DFT results

1. Ba2LuAsO6 in Fm-3m: r²SCAN0 calculated Eg 6.16 eV
2. In2AlP2As in Cm: hybrid DFT (HSE06) calculated Eg 1.62 eV